First-principles data

pristine anatase TiO2(101), surface Ti atom (bonded to 5 O, and to N of the adsorbate; 0.7 Å below the adsorbate-free surface's top heavy atom) beside intact adsorbed pyridine, coverage 0.86 per nm² | r²SCAN+rVV10 | smallest bonded Ti–O distance 1.84 Å | maximum Ti–O bond length 2.04 Å | Ti–N bond length to the adsorbate 2.27 Å
TiN(111), with a full layer of O in the places of the next N, and H on one O in three, surface Ti atom (bonded to 3 O and 3 N, and to C of the adsorbate; 0.9 Å below the adsorbate-free surface's top heavy atom) beside intact adsorbed CF2, coverage 1.08 per nm² | r²SCAN+rVV10 (remark: an idealized termination; at best metastable, as a reacted form is lower) | smallest bonded Ti–O distance 1.98 Å | maximum Ti–O bond length 2.18 Å | smallest bonded Ti–N distance 2.12 Å | maximum Ti–N bond length 2.19 Å | Ti–C bond length to the adsorbate 2.12 Å